| Crystal | Space group | Case | Theory | Remark | Result |
|---|---|---|---|---|---|
| gas-phase dissociative ionization e⁻ + ZnH(SMe) → ZnH + SMe⁺ (rearranged) + 2 e⁻ | - | - | CCSD(T)//ωB97X-D3(BJ) | not checked against measurements | thermochemical threshold energy at 0 K 11.34 eV |
| amorphous InGaZnO4 with 6.9 OH per nm² | - | band of the antisymmetric Zn-O stretch of O bonded to Al and two Zn (one mode per cell) at the reacting site after the step O-AlCl2* + H2O → O-AlCl(OH)* + HCl (earlier: AlCl3 monomer binds at O-H and loses Cl as HCl), 1.2 nm² cell | r2SCAN+rVV10 | not checked against measurements; one small patch, and a learned potential made the glass; noisy force constants; the product may have lower forms | infrared intensity (per cell, field normal to the surface) 3.9 km/mol |
| Sb_5 on clean β-Si₃N₄(0001) | - | unreacted with the surface | rev-vdW-DF2 | the same calculation in r2SCAN+rVV10 missed its lab check; the surface is metastable, as it has a lower form | energy of the heaped or upright form less the flat-lying form 0.82 eV |
| pristine Ru(0001) | - | surface Ru atom (bonded to 9 Ru, and to W of the adsorbate; 0.1 Å below the adsorbate-free surface's top heavy atom) beside intact adsorbed W(NtBu)2(NMe2)2, coverage 0.63 per nm² | r2SCAN+rVV10 | partly dissociated, with a bond stretched by over 18%; at best metastable, as a reacted form is lower | shortest bond length Ru-Ru 2.55 Å; longest bond length Ru-Ru 2.79 Å; bond length Ru-W (to the adsorbate) 2.35 Å |
| gas-phase formation of Y(OOH)Cl₂ and HCl from YCl₃ and H₂O₂ by protonolysis | - | - | ωB97M-V//ωB97X-D3(BJ) | this method missed its lab check on transition metals' reaction enthalpies | reaction enthalpy at 298 K 1.9 kJ/mol; Gibbs energy of reaction at 100 °C and 1 bar 5.1 kJ/mol; Gibbs energy of reaction at 200 °C and 1 bar 5.8 kJ/mol; Gibbs energy of reaction at 300 °C and 1 bar 6.4 kJ/mol; Gibbs energy of reaction at 400 °C and 1 bar 6.8 kJ/mol |
| cubic Y2O3 | Ia-3 | Cu on Y's site, on the Y site with 6 O neighbours at a mean 2.28 Å, net spin 2 μB at charge 0 and 1 μB at charge -1, in a metastable form at charge -1 | HSE06 | such values missed their lab check | emission width at 0 K (electron capture at charge 0) 0.50 eV |
| Ruddlesden-Popper Sr4Ti3O10 with 2 Zr for Ti in 2 formula units | - | lowest arrangement found, stress-free, space group P21/c, the ideal Ruddlesden-Popper cell's axes a ≤ b | PBEsol on r2SCAN+rVV10 geometries | not checked against measurements; the Ruddlesden-Popper cell can't hold tilts that may lower it | mean Born effective charge of Zr along a 6.01 e; mean Born effective charge of Zr along b 6.01 e; mean Born effective charge of Zr along c 6.10 e; mean Born effective charge of O along a -2.93 e; mean Born effective charge of O along b -2.93 e; mean Born effective charge of O along c -2.84 e |
| the reaction CO2* → CO* + O* on Si-terminated tetragonal WSi2(112) precovered with 12.9 O per nm² | - | 1.24 nm² cell | rev-vdW-DF2 | not checked against measurements; the surface itself rearranges; the layer rearranges into a higher form than its reference, and a lower one may exist; may include a further rebuilding of the surface | reaction energy (each species adsorbed separately) -0.54 eV |
| otherwise clean Ge(001)-2×1, with one Ga atom as the first atom's partner in its dimer | - | reaction H* + H* → H2(g) (recombinative desorption) at neighbouring atoms of two dimers in one row (Ge-H and Ge-H), 2.56 nm² cell | RPBE//r2SCAN+rVV10 | r2SCAN+rVV10 missed its lab check on barriers | activation barrier 1.35 eV; reverse barrier (from the adsorbed products) 0.54 eV |
| diamond (carbon) | - | N-Mg pair (N_C–Mg_C), in its lowest form at each charge | r2SCAN | - | lowest principal value of the elastic dipole (positive if it expands the crystal) (charge -1, Fermi level at the valence band top) 28.4 eV; middle principal value of the elastic dipole (positive if it expands the crystal) (charge -1, Fermi level at the valence band top) 29.3 eV; highest principal value of the elastic dipole (positive if it expands the crystal) (charge -1, Fermi level at the valence band top) 29.3 eV |
| O-modified TiN(100) (N → 2 O, 8.4 per nm²), initially bare | - | recoil ejection of Ti from the surface, kick along the outward normal to the Ti atom, which has 4 Ti-O bonds to the surface and lies 0.61 Å below the highest atom, 0.71 nm² cell at 0 K, one trajectory after a recoil of 15.6 eV | r2SCAN molecular dynamics | - | greatest force pulling the Ti back 5.43 eV/Å; rise of the Ti at the greatest force 2.05 Å; angle of its flight from the normal (as the Ti comes clear) 17 degrees; kinetic energy of its lateral motion (as the Ti comes clear) 0.07 eV; kinetic energy of the slab (as the Ti comes clear) 2.28 eV; largest displacement in the slab (as the Ti comes clear) 1.80 Å |
| B-O bond-breaking reaction in wet etching of borosilicate glass (modeled as a B(OH)₂-OSi(OH)₃ cluster) by aqueous HF | - | 4 further explicit waters, etchant at 1 mol/L, associative path | ωB97M-V/SMD//B3LYP-D4 | this method missed its lab check; the change with temperature is unreliable | Gibbs energy barrier at 80 °C (largest rise from the reactants or any minimum reached first) 62.0 kJ/mol; log10 of the Eyring rate per bond in s⁻¹ (80 °C, 1 mol/L of etchant) 3.7 |
| a-InGaZnO (In:Ga:Zn = 1:1:2) | - | Zn atom (neighbours O at 2.00, 2.07, 2.15 and 2.34 Å; H at 1.64 Å; nearest metal In at 3.02 Å; 1.64 Å from the defect) at an O vacancy holding one H (charge -1; as H on metal; the missing O was bonded to 1 In and 3 Zn; nearest metals Zn at 1.7 Å, In at 1.8 Å, Zn at 2.2 Å, Zn at 2.5 Å and Zn at 3.5 Å) | LAK on r2SCAN geometries | such values missed their lab check; a learned potential made the glass; it may ionize in a larger cell; metals trap two of the electrons, and in HSE06 such forms are almost never as stable as charge +1 | quadrupole coupling C_Q of ⁶⁷Zn -18.7 MHz; field-gradient asymmetry η 0.39 |
| HfO2 | Pca21 | N on O's site next to Si on Hf's site, charge 0, spin 1/2, on the O site with 3 Hf at a mean 2.10 Å, about C1 symmetry, nucleus: Hf with 6 O at 2.11 to 2.29 Å and 1 N at 2.29 Å, 2.29 Å from the atom with the most spin | PBEsol on HSE06 geometries | this charge is never the stable one; the electron may be partly the host's own | net spin on the atom (in its Voronoi cell) -0.006 electrons |
| rhombohedral BaTiO3 | R3m | interstitial Ag | DD-RSH-CAM | a further charge may be stable; a lower state may be missing; this method missed its lab check | highest stable charge 3 e; lowest stable charge 0.00 e |
| baddeleyite (zirconium oxide) | - | Ti-F pair (Ti_Zr–F_O), charge 0, spin 1/2, on the O site with 3 Zr at a mean 2.09 Å, about C1 symmetry, nucleus: Zr with 7 O at 2.06 to 2.29 Å, 3.38 Å from the atom with the most spin | HSE06 | not checked against measurements | quadrupole coupling eQVzz/h of ⁹¹Zr -21.0 MHz; field-gradient asymmetry η 0.38 |
| pristine Rh(111) | - | ordered monolayer of the thiol C7H8S (R-SH → RS* + ½ H2, R = benzyl), 3.22 molecules per nm², 1 per cell | optB88-vdW on rev-vdW-DF2 geometries | this kind of calculation missed its lab check; such changes were mostly too negative; noisy by about 0.05 eV | change in work function on coating -1.36 eV |
| α-cristobalite SiO₂(101) with a single-silanol density of 4.9 nm⁻² | - | reaction O-AlEt2* + N2H4 → O-AlEt(NHNH2)* + C2H6 (co-reactant's ligand exchange; following O-H* + AlEt3 → O-AlEt2* + C2H6; the grafted Al is bonded to one O and one OH of the surface), 1.63 nm² cell | HSE06-D3(BJ)//r2SCAN+rVV10 with a CCSD(T) cluster correction | not checked against measurements; includes a rearrangement of the surface | adsorption energy before reaction (negative if bound) -1.19 eV |
| metal-insulator-metal stack (amorphous HfO₂, Ti₃AlC(001) electrodes) | - | O atom (bonded to 4 Hf at 2.02 to 2.56 Å; 3.6 Å from the defect's centre; 3.3 Å into the amorphous HfO2 from the electrode's outer plane) at an O vacancy (3.8 Å into the amorphous HfO2 from the electrode's outer plane) in a stack | LAK ΔSCF on r2SCAN geometries | atoms' shifts narrowly missed their lab check; one small model of the interface; the stack's own moments are left out; the oxide's binding energies are probably too high | core-level O 1s binding energy (from the Fermi level, calibrated to one measured line) 531.24 eV |
| WC (tungsten monocarbide) | P6̄m2, no. 187 | WC-type structure, in shear on (11-22) along [11-2-3], other stresses relaxed | r2SCAN | not checked against measurements | engineering shear strain at the peak stress 28 % |
| clean InP(110) | - | band of the rock of CH3 bonded to N (the lower in wavenumber of 2 such; 3 modes per cell) at the reacting site after the step SiMe3(NMe2) → SiMe3* + NMe2*, 1.5 nm² cell | PBEsol | the product may have lower forms | harmonic wavenumber (intensity-weighted mean) 1070 cm-1 |
| Cl_O defect in a-In-Ga-O (In/Ga = 1/5) | - | mean over sites | DD-PBE0 | a learned potential made the glass; not checked against measurements | reaction energy of filling the O vacancy (negative if favourable) (from ½Cl2, charge 0 when empty and +1 when filled, Fermi level at the conduction band minimum) -1.16 eV |
| amorphous indium zinc oxide with an atomic In:Zn ratio of 5:1 | - | In atom (bonded to 6 O; 3.97 Å from the defect) at interstitial H (charge +1; as a hydroxyl; nearest metals Zn at 2.5 Å, In at 2.6 Å, In at 2.6 Å, In at 3.0 Å and Zn at 3.2 Å) | r2SCAN | such values missed their lab check, which had only other elements; a learned potential made the glass | quadrupole coupling C_Q of ¹¹⁵In 142 MHz; field-gradient asymmetry η 0.26 |
| gas-phase dissociative ionization e⁻ + CrCp(CO)2(NO) → CrCp(CO)2⁺ + NO + 2 e⁻ | - | - | B2GP-PLYP-D3(BJ)//ωB97X-D3(BJ) | not checked against measurements; the double hybrid and the other functionals disagree | thermochemical threshold energy at 0 K 10.85 eV |